Calculated properties

Formula & System & Theory & Remark & Mean absolute ¹¹⁵In quadrupolar coupling constant C_Q over all sites [MHz] & Site-averaged magnitude of the ¹¹⁵In NMR quadrupolar coupling C_Q (15 sites with 5 O in the first coordination shell) [MHz] & Site-averaged magnitude of the ¹¹⁵In NMR quadrupolar coupling C_Q (9 sites with 6 O in the first coordination shell) [MHz] \\
\hline
amorphous InGaZnO4 (cooled at 270 K/ps) & 24 In atoms, defect-free, quenched sample 8 & LAK on r2SCAN geometries & such values missed their lab check, which had only other elements; a learned potential made the glass & 198 & 209 & 178 \\